orthorhombic AgCNS, germanium-on-sulfur substitution, 1 in every 8 substituted
functional: DFT (r2SCAN)
unit cell dimension a: 7.294 Å
lattice parameter b: 11.43 Å
unit cell dimension c: 3.766 Å
average distance from the dopant site to its nearest neighbor: 1.960 Å
relative variation of the volume per atom: -3.196 %

MgZrZn2, (110)-oriented film, ca. 12 Å thick
functional: DFT (PBEsol)
unit cell dimension a: 4.591 Å
lattice parameter b: 6.493 Å
average nearest-neighbour interatomic distance: 2.763 Å
height difference Δz between the highest and lowest atoms: 9.601 Å

Ba4PdSeI2 [P2/m]
functional: DFT (r2SCAN)
unit cell dimension a: 8.286 Å
lattice parameter b: 4.676 Å
unit cell dimension c: 8.767 Å

rhombohedral Fe2Sb3 [R-3c]
functional: DFT (PBEsol)
unit cell dimension a: 6.365 Å
unit cell dimension c: 16.03 Å
D_calc: 8.449 g/cm³
average nearest-neighbour interatomic distance: 2.500 Å
minimum nearest-neighbour distance: 2.500 Å

tetragonal Zr3Sb4 [I4/mmm]
functional: DFT (r2SCAN)
unit cell dimension a: 3.857 Å
unit cell dimension c: 22.44 Å

In5Se6 [C2/m]
functional: DFT (r2SCAN)
unit cell dimension a: 6.989 Å
lattice parameter b: 12.08 Å
unit cell dimension c: 7.118 Å
conventional unit-cell parameter β: 109.6 deg

orthorhombic TaPt2Ni [Pmmn]
functional: DFT (r2SCAN)
unit cell dimension a: 4.439 Å
lattice parameter b: 5.433 Å
unit cell dimension c: 4.802 Å
D_calc: 18.06 g/cm³
average nearest-neighbour interatomic distance: 2.675 Å
minimum nearest-neighbour distance: 2.667 Å

tetragonal Ba3NiO5 [I4/mcm]
functional: DFT (r2SCAN)
unit cell dimension a: 7.270 Å
unit cell dimension c: 11.59 Å

triclinic FePt4Ni7 [P-1]
functional: DFT (r2SCAN)
unit cell dimension a: 5.195 Å
lattice parameter b: 5.792 Å
unit cell dimension c: 5.800 Å
D_calc: 13.87 g/cm³
average nearest-neighbour interatomic distance: 2.519 Å
minimum nearest-neighbour distance: 2.508 Å

BaLaTi2O6 [P4/mmm]
functional: DFT (r2SCAN)
unit cell dimension a: 3.971 Å
unit cell dimension c: 7.901 Å

tetragonal AgGa2Se4 [P-42m], lithium-on-silver substitution, 1 in every 4 substituted
functional: DFT (r2SCAN)
unit cell dimension a: 5.300 Å
unit cell dimension c: 6.314 Å
average distance from the dopant site to its 4 nearest neighbors: 2.547 Å
relative variation of the volume per atom: -0.550 %

tetragonal MoIr5Al4 [P4/mmm]
functional: DFT (r2SCAN)
unit cell dimension a: 2.916 Å
unit cell dimension c: 16.08 Å